First-principles data

ωB97M-V//ωB97X-D3(BJ) predicts that the gas-phase abstraction B(CH3)3 + O → B(CH2)(CH3)2 + OH (remark: this method missed its lab check on activation energies) has an enthalpy barrier at 298 K with respect to the free reactants on the triplet potential energy surface of 11.7 kJ mol⁻¹.
binary-encounter-Bethe (BEB) theory on Hartree-Fock orbitals with an ωB97M-V threshold predicts that gaseous SiHClI2 (name: chlorodiiodosilane) (remark: this method missed its lab check) has a peak total electron-impact ionisation cross-section of 16.1 Å².
HSE06 on r2SCAN geometries gives an O atom (bonded to 2 Ga and 1 Zn; 3.64 Å from the defect) at interstitial H (charge +1; as a hydroxyl; nearest metals Ga at 2.2 Å, Zn at 2.3 Å, Zn at 2.3 Å, Zn at 2.7 Å and Zn at 2.8 Å) in amorphous indium gallium zinc oxide with an atomic ratio of In:Ga:Zn = 1:3:6 (remark: such values missed their lab check; a learned potential made the glass; includes a lasting rearrangement of the glass) a ¹⁷O quadrupole coupling C_Q (eQV_zz/h) of 5.19 MHz.
r2SCAN+rVV10 predicts that a surface O atom (bonded to H and Si, and to Al of the adsorbate; donating an H bond to O; level with the adsorbate-free surface's top heavy atom) beside the adsorbed product of the step O-H* + AlMe3 → O-AlMe2* + CH4 on α-quartz SiO2(10-10) with 7.6 vicinal silanols per nm² (coverage 0.76 per nm²) (remark: the product may have lower forms) has an interatomic distance between bonded O and H atoms of 1.00 Å, an interatomic distance between bonded O and Si atoms of 1.66 Å, an interatomic distance of the O-Al bond (substrate to adsorbate) of 1.98 Å and a hydrogen-bond distance from the donated H to the O acceptor of 1.62 Å.
HSE06 + one-dimensional multiphonon theory predicts that the vacancy-Al pair (V_O–Al_Ga) in beta-gallium oxide [C2/m] (Ga site with 6 O neighbours at a mean 2.00 Å and O site with 3 Ga neighbours at a mean 1.87 Å, magnetic moment 1 μ_B at q = +1 and 0 μ_B at q = 0, metastable configuration at q = +1) (remark: one charge is never the lowest (negative U); the pair isn't bound at some charges; the host also self-traps holes; such values missed their lab check badly, and real capture can be far faster) has a hole capture cross section by direct multiphonon emission at 300 K for the defect in charge state 0 of 1.1e-16 cm², a hole capture cross section by direct multiphonon emission at 150 K for the defect in charge state 0 of 6.7e-17 cm², a hole capture cross section by direct multiphonon emission at 450 K for the defect in charge state 0 of 1.8e-16 cm², a direct multiphonon rate coefficient for hole capture at T = 300 K into the defect with initial charge q = 0 of 6.4e-10 cm³/s and an apparent activation energy E_σ for hole capture at charge 0, from the cross-section near 300 K of 0.03 eV.
DD-PBE0 on HSE06 geometries gives the vacancy-Mg pair (V_N–Mg_Al) in aluminum nitride (charge +1, spin 1/2, about Cs symmetry, nucleus: Al with 3 N at 1.83 to 1.85 Å, with the most spin, mean of 2 alike) (remark: the isotropic part lacks core polarization) an isotropic ²⁷Al HFCC of 58.8 MHz and a b(²⁷Al) = (A_∥ − A_iso)/2 of 13.5 MHz.
HSE06 (relaxed in HSE06) + transition-state theory with r2SCAN prefactors predicts that hydrogen interstitial defect in a-In-Sn-O, In/Sn = 9/1 (mean over samples) (remark: a learned potential made the glass; the activation energy is too high, to judge by measurements on In-Ga-Zn oxides) has a defect diffusivity at 100 °C in charge state +1, as log10(D in cm²/s) of -17.3, a defect diffusivity at 200 °C in charge state +1, as log10(D in cm²/s) of -13.9, a defect diffusivity at 300 °C in charge state +1, as log10(D in cm²/s) of -11.7 and a defect diffusivity at 400 °C in charge state +1, as log10(D in cm²/s) of -10.2.
r²SCAN gives Ti diffusion by exchange with a vacancy in Ta2AlC [P63/mmc] (starting from Ti_Al + V_Al, lowest-energy pair with Ti moved to the Ta site) (remark: this method missed its lab check; diffusion in real samples may be far faster) an equilibrium-vacancy diffusion activation energy with μ_Al set to bulk Al of 4.16 eV.